BaMn2As2 (space group I4/mmm), -1% biaxial strain in the (100) plane; MACE-MPA-0 (machine-learned potential); strain energy: 1.713 meV atom⁻¹; average in-plane stress (tensile positive): -1.367 GPa
Ti2NbSb (space group Ama2), -2.25% biaxial strain in the (001) plane, other dimensions held; PET-OMat-S (machine-learned potential); strain energy: 15.98 meV atom⁻¹; average in-plane stress (tensile positive): -6.663 GPa